Calculated properties

electron-impact dissociative attachment of NbS2 gas forming NbS and S⁻ by CCSD(T)//ωB97X-D3(BJ) (remark: not checked against measurements) => 0 K thermochemical threshold energy 3.05 eV
GaP in F-43m, vacancy on the P sublattice at the (111) intrinsic SF, charge state +1 by HSE06 on r2SCAN geometries (VASP) (remark: not checked against measurements; a lower structure may be missing; uncertain by about 0.005 eV from the potential step across the fault) => dopant segregation energy at the site closest to the fault plane, taken from the side of the polar fault with the lower dopant energy, negative values meaning segregation is favored -0.079 eV
gas-phase reaction SiMeCl3 + HF → SiFCl3 + CH4 by PBE0-D3(BJ) (remark: not checked against measurements; the barrier from the reactants' complex may be much higher) => one-step enthalpic barrier at 298 K, measured from the isolated reactants 160.3 kJ mol⁻¹, entropic term ΔS‡ of the one-step barrier at 298 K and 1 bar, measured from separated reactants -147 J/(mol K)
interstitial N in a stack of amorphous HfO2 sandwiched between TaN(001) electrodes, separation of 2.1 Å from the electrode's top atomic plane facing interface 1, areal concentration 8.0×10¹³ cm⁻² by r2SCAN meta-GGA (remark: one site in one model; not checked against measurements) => formation energy with E_F at the electrode Fermi level, relative to N2 molecules -2.98 eV
the transition state in the aqueous cleavage of the Si-Si bond of SiH2(SiH3)-SiH3 (a cluster model of silicon) by two HF, 3 further explicit waters, etchant at 1 mol/L, its parts already together, direct path with no adduct; at this point: Si-F forms, Si-Si breaks and 5 H transfers by B3LYP-D4/C-PCM => Si–Si(leaving group) distance 3.146 Å, magnitude of the imaginary frequency ν‡ 425 cm^-1, bond-forming Si–F distance 1.687 Å, bond angle between the attacking and departing groups 166 degrees
wurtzite BeO, 180° domain wall, (31-40) wall plane, kinked IDB*, kink spacing 3½ cells, migrating by kink motion, -4% biaxial strain perpendicular to the polar axis by r2SCAN+rVV10 (remark: this method missed its lab check) => expansion normal to the domain wall 2 pm
TiN(111) with NH adsorbed at 100% of the lattice positions that the next N atoms would occupy, surface N atom (bonded to H and 3 Ti; level with the surface's top heavy atom; one of 12 alike) by PBEsol ΔSCF on r2SCAN+rVV10 geometries (remark: its lab check passed, but had no case like this; an idealized termination) => E_B(N 1s) (E_F = 0, calibrated to one experimental line) 396.66 eV, XPS chemical shift of N 1s from the substrate component -0.77 eV
wurtzite Al0.67Sc0.33N co-doped with Ca on 8.33% of cation sites and O on 8.33% of anion sites, stress-free, one Al28Sc16Ca4N44O4 SQS, homogeneous ferroelectric reversal along the path through the layered-hexagonal nonpolar reference by HSE06 on r2SCAN+rVV10 geometries => computed E_g (at the transition state) 2.73 eV
the gas-phase reaction Se(NiPr2)2 → Se(NHiPr)(NiPr2) + propene by transition-state theory on ωB97M(2)//PBE0-D3(BJ) (remark: not checked against measurements) => common logarithm of the unimolecular rate coefficient in the high-pressure limit (s⁻¹), 200 °C -17.0, common logarithm of the unimolecular rate coefficient in the high-pressure limit (s⁻¹), 300 °C -11.7, common logarithm of the unimolecular rate coefficient in the high-pressure limit (s⁻¹), 400 °C -8.0
wurtzite-structure AlN with 6.25% cation-site occupancy by hafnium and 2.08% charge-compensating metal-site vacancies, zero external stress, random alloy modelled by one Al44Hf3N48 SQS by DFT-LDA (remark: not checked against measurements) => lattice constant a 3.123 Å, c-axis length 4.962 Å
Pt in Fm-3m, H at a vacancy trap site, H neighboring 3 Pt, incl. vacancy formation, μ_H from H2(g) by r2SCAN+rVV10 on rescaled r2SCAN geometries (remark: not checked against measurements; run without spin, though r2SCAN would give the crystal moments) => energy of solution ΔE_sol (ZPE not included) 0.69 eV, ΔE_sol (with r2SCAN ZPE correction) 0.72 eV
RuCl2(CO) adsorbed on the Ru(0001) surface by rev-vdW-DF2 (remark: some starts fell apart, so it may be short-lived) => Ru–Cl bond length in the adsorbate 2.35 Å
BHF2* dissociation to BF2* + H* at the (111) surface of iridium by rev-vdW-DF2 (remark: this method missed its lab check; no saddle was found on the path; a reactant or product has no intact minimum) => maximum energy along the proposed reaction path, relative to the gas-phase reactant -0.19 eV
4H-CSi, P incorporated on the Si sublattice, 4H, Si(k) site, q = +1, free-carrier scattering neglected, directionally averaged by PBEsol (partly with r2SCAN force constants) + T-matrix and Boltzmann transport (remark: the same calculation in r2SCAN missed its lab check on dopants that give free carriers; the defect's scattering is probably a little low) => defect density threshold for 10% suppression of κ_ph at room temperature 2.9e+20 per cm³
gas-phase reaction GeCl3 → GeCl2 + Cl by ωB97M(2)//PBE0-D3(BJ) => bond dissociation enthalpy, ΔH_298 184.7 kJ mol⁻¹
decomposition CH2OH* → CHOH* + H* over Ni-terminated δ-Ni2Si(100), indexed with b < a < c by rev-vdW-DF2 (remark: not checked against measurements) => reaction energy with each species adsorbed separately 0.27 eV
otherwise H-passivated Ge(001)-2×1 surface, reaction Si3H8(g) → SiH(SiH3)2* + H* (dissociative adsorption) at the two atoms of one dimer (bare Ge and bare Ge), lateral cell area of 2.56 nm² by transition-state theory on HSE06-D3(BJ)//r2SCAN+rVV10 with a ωB97M-V cluster correction (remark: r2SCAN+rVV10 missed its lab check on barriers) => common logarithm of the barrier-crossing frequency per free site, in s⁻¹, from the gas at 1 Torr and 300 °C 0.0, common logarithm of the barrier-crossing frequency per free site, in s⁻¹, from the gas at 1 Torr and 400 °C 0.1, common logarithm of the barrier-crossing frequency per free site, in s⁻¹, from the gas at 1 Torr and 500 °C 0.2, common logarithm of the rate constant in s⁻¹ for the adsorbed reactant to cross the barrier at 300 °C 5.8, common logarithm of the rate constant in s⁻¹ for the adsorbed reactant to cross the barrier at 400 °C 6.8, common logarithm of the rate constant in s⁻¹ for the adsorbed reactant to cross the barrier at 500 °C 7.6
wurtzite AlN, Al self-interstitial, charge +1, atom: Al with 4 N at 1.84 to 1.97 Å and 1 Al at 2.49 Å, bonded to the defect's own Al by PBEsol ΔSCF on r2SCAN geometries (remark: such values missed their lab check, which had only other elements) => Al 2p core-level binding energy shift from the defect-free crystal 0.95 eV
clean Rh(111) slab, A = 0.75 nm² per surface cell by r2SCAN+rVV10 (remark: r2SCAN+rVV10's magnetism here may be an artefact) => E_vac − E_F 5.24 eV
Pca2₁ ZrO2, ε_biax = -3%, (111) film, monodomain, axes: 1 long, 3 along P (P = 0 in fluorite) by GGA-PBEsol (remark: not checked against measurements) => C11 429 GPa, C22 391 GPa, C33 351 GPa, C23 131 GPa, C13 142 GPa, C12 189 GPa
amorphous GaZnO_x (Ga/Zn = 5/1), O atom (bonded to 3 Ga at 1.78 to 2.11 Å), non-defective cell, melt-quench realization 1 by HSE06 on r2SCAN geometries (remark: such values missed their lab check; a learned potential made the glass) => ¹⁷O C_Q 5.40 MHz
low-density non-crystalline InGaZnO4 (mass density 4.75 g/cm³), O atom (bonded to 2 In and 1 Zn; to 2 In and 2 Zn without the defect; 2.31 Å from the defect) at an O vacancy (charge +2; the missing O was bonded to 2 In and 1 Ga; nearest metals In at 2.1 Å, In at 2.3 Å, Ga at 2.7 Å, Ga at 3.3 Å and Ga at 3.9 Å) by LAK on r2SCAN geometries (remark: such values missed their lab check; a learned potential made the glass) => ¹⁷O C_Q 3.65 MHz
HfOF2 in amorphous form, reaction HfCl3* + F* + SiCl4(g) → HfCl4* + SiFCl3(g) at a top Hf atom (originally bonded to 6 F), A = 1.39 nm² per surface cell by HSE06-D3(BJ)//r2SCAN+rVV10 (remark: not checked against measurements; a state may be metastable; one site of one small amorphous model) => reaction energy of the ligand's uptake 0.02 eV
gas-phase dissociative electron attachment e⁻ + InH(OtBu) → In(OtBu) + H⁻ by PBE0-D3(BJ)//ωB97X-D3(BJ) (remark: not checked against measurements) => 0 K thermochemical threshold energy 0.31 eV
H3PO4-induced Si–N bond scission at the Si(OH)2-NH unit of the silicon nitride model ring Si(OH)2NH(SiH2NH)2 in water, plus 3 explicit H2O, etchant conc. 1 M, proceeding associatively by ωB97M-V/C-PCM//B3LYP-D4 (remark: this method missed its lab check) => relative Gibbs energy of TS3 (Si-N scission, 25 °C, separated reactants = 0) 21.8 kJ mol⁻¹, relative Gibbs energy of the post-reaction complex (25 °C, separated reactants as zero) -48.2 kJ mol⁻¹
CH3CH2CH2CH3 adsorbed on Si-terminated ZrSi2(021) (axes c < a < b) by detailed balance with unit sticking on rev-vdW-DF2 (remark: this method missed its lab check on binding energies) => log10(k_des/s⁻¹) at 200 °C 12.0, log10(k_des/s⁻¹) at 300 °C 12.5, log10(k_des/s⁻¹) at 400 °C 12.8
gaseous MnO3Cl, name: chlorotrioxomanganese by CCSD(T)//ωB97X-D3(BJ) (remark: not checked against measurements; a large triples correction) => vertical ionization energy 12.88 eV, adiabatic ionization potential with rearrangement of the cation 12.14 eV
gas-phase reaction MoO2Br2 + cyclo[NHSiH2NHSiH2] → MoO(cyclo[NSiH2NHSiH2])(OH)Br2, second reactant: a molecular model of a silazane ring of two Si; surface modeled: silicon nitride by ωB97X-D3(BJ) (remark: a structure keeps a stray imaginary mode) => entropy of activation at 298 K and 1 bar (singlet pathway, from separated reactants) -178.1 J/(mol K), vibrational zero-point component of Δ‡H on the singlet PES referenced to the separated reactants -5.1 kJ mol⁻¹
CaPtIn in Pnma, r2SCAN structure, axes b < a < c by GGA-PBEsol => Fermi velocity averaged over the Fermi surface 6.26 ×10⁵ m/s
gas-phase reaction SiH3Ph → SiH3 + Ph by r2SCAN-D4//PBE0-D3(BJ) (remark: not checked against measurements) => bond dissociation enthalpy, ΔH_298 373.2 kJ mol⁻¹
otherwise hydrogen-terminated Si(110) surface, band of the Si-H stretch of SiH3 bonded to Si (one mode per cell) at the reacting site before the step SiH3* → SiH* + H2(g) (at two bonded surface atoms (Si-SiH3 and Si-H)), A_cell = 1.3 nm² by r2SCAN+rVV10 => band position (harmonic approximation) 2242 cm^-1, Morse-estimated fundamental ν_01 2165 cm^-1, harmonic frequency with H replaced by D 1616 cm^-1
isolated Pt atom on defective free-standing ML 1T-PtSe2 (one V_Se, upper Se sublayer) by r2SCAN+rVV10 (remark: this method missed its lab check) => maximum binding energy over all sites, relative to the free atom (positive = bound) 6.11 eV, E_TS (through-sheet penetration, free atom = 0) -3.18 eV, energy relative to bulk Pt at its deepest site 0.00 eV, saddle-point energy for Pt permeation through the sheet, relative to bulk Pt 2.93 eV, energy at the most stable site relative to an adatom on the pristine sheet -2.57 eV, energy difference between the penetration transition state and an adatom on the pristine sheet, positive if the transition state is higher 0.36 eV